V2MoTe6 (space group C2/m), -2.25% uniaxial strain along [010], other dimensions held by SOGGA → N(E) within ~0.2 eV of E_F 0.484 states/eV per atom
Ca2CuZn (space group R3m) by optPBE-vdW → enthalpy of formation -0.20 eV per atom
Mg2Pd3Y (space group P4/mmm) by HSE → calculated band-gap energy 0.00 eV
S7SeSn3Zr (space group P3m1), +1.12% [11-20]/[1-100] shear strain by r²SCAN50 → calculated smallest direct gap 4.379 eV
CuSn2 (space group Fm-3m), using the IrSn2 cell parameters by GGA-PBEsol → minimum optical phonon frequency ω_min at the Γ point (imaginary modes negative) 123.3 cm^-1
Ba3O2Se (space group P-3m1) by GGA-PBEsol (remark: without LO-TO splitting) → top zone-centre optical mode 340 cm^-1
ordered Ta2.5Nb0.5N5 (space group Amm2) by r²SCAN → average distance from Nb to its 6 nearest neighbors 2.086 Å
SnGeSi6 (space group Amm2) by GGA-PBEsol → enthalpy of formation 0.08 eV per atom
GeHf2N4 (space group I-42d), -2.4% uniaxial deformation along [001] by HSE → calculated band-gap energy 2.65 eV
FeGa2Te4 (space group P-42m) by r²SCAN (remark: not the ground state) → highest spin magnetic moment among all atomic sites 3.406 μB
Mg4O8SiTi (space group F-43m) by PET-OMAD-S (machine-learned potential) → cell volume per atom 10.0 Å³/atom
NaCdPO4 (space group I-4), -3% biaxial strain in the (100) plane by GGA-PBEsol → total (electronic + ionic) dielectric constant 6.1
ordered Lu2Se2.5S0.5 (space group Pm) by GGA-PBEsol → electron band mass 0.56 m0
Ag2Au4CdZn (space group I4/mmm) by BLYP → calculated band-gap energy 0.00 eV
sinoite (disilicon dinitride oxide) by optB88-vdW → calculated band-gap energy 5.03 eV
ReWSe3Te (space group P3m1) by optB88-vdW → enthalpy of formation -0.19 eV per atom